Calculated properties

crystal  space group  system  theory  remark  result
monoclinic HfO2  P21/c  F on O's site next to F on O's site, charge -2, on the O site with 3 Hf at 2.04 to 2.14 Å  r²SCAN  -  Bader partial charge q on one hafnium atom lying 3.8 Å from the defect center 1.89 e; Bader partial charge q on one oxygen atom lying 3.9 Å from the defect center -1.35 e; Bader partial charge q on one oxygen atom lying 4.0 Å from the defect center -1.36 e; Bader partial charge q on one oxygen atom lying 4.1 Å from the defect center -1.30 e; Bader partial charge q on one oxygen atom lying 4.6 Å from the defect center -1.30 e; Bader partial charge q on one hafnium atom lying 5.1 Å from the defect center 2.50 e
am-SiO2 with a surface F concentration of 4.1 at./nm²  -  Hf atom (bonded to 4 Cl, and to F of the surface) of intact adsorbed HfCl4, surface coverage 0.69 nm⁻²  r2SCAN on r2SCAN+rVV10 geometries  one small patch, and a learned potential made the glass; the surface is metastable, as it has a lower form  net Bader charge of the hafnium atom in the ground state 2.34 e; q_Bader(Hf) with the core hole (hole charge included) 2.34 e; Bader electrons gained by the adsorbate upon core-hole creation (overestimates the charge transfer) 0.06